With r2SCAN+rVV10, we obtain for a ScAl3(110)/Al2TiO5(010) junction (remark: this method failed a lab check: work of separation) a work of separation of 1.36 J/m2.
Calculations on a ZnIn2Se4(100)/BaSnO3(100) junction with r2SCAN+rVV10 yield a work of separation of 0.304 J/m2, a d_min (film–substrate) of 2.84 angstrom and an interface dipole of -0.610 eV.
Calculations on a TlBr(110)/Bi2Te3(0001) junction with r2SCAN+rVV10 yield a work of separation of 0.295 J/m2, a d_min (film–substrate) of 3.50 angstrom and an interface dipole of 3.02e-05 eV.
With r2SCAN+rVV10 with HSE06 band edges, we obtain for the TiSi2(001) (Fddd)/BaGeO3(001) interface, coincidence cell 2 (remark: this method failed a lab check: a barrier's change between two metals on one substrate) an electron Schottky barrier of 0.215 eV and a hole Schottky barrier of 5.29 eV.
With r2SCAN, we obtain for Co6GaSn (P4/mmm) an enthalpy of formation of 0.04 eV atom⁻¹.
With r2SCAN+rVV10 with HSE06 band edges, we obtain for C2/c BiVO4(010) on I41/a AgTcO4(001) a valence band discontinuity ΔE_v (positive if higher in BiVO4) of 0.124 eV and a conduction band discontinuity ΔE_c (positive if higher in BiVO4) of 0.747 eV.
With r2SCAN+rVV10 with HSE06 band edges, we obtain for Fm-3m NaBr(100) on I4/mmm Ba2SnO4(001) a valence band discontinuity ΔE_v (positive if higher in NaBr) of 0.0225 eV and a conduction band discontinuity ΔE_c (positive if higher in NaBr) of 0.938 eV.
With r2SCAN+rVV10 with HSE06 band edges, we obtain for CdCl2 on phosphorene (remark: this method failed a lab check: barrier for holes) a valence band discontinuity ΔE_v (positive if higher in phosphorene) of 3.54 eV.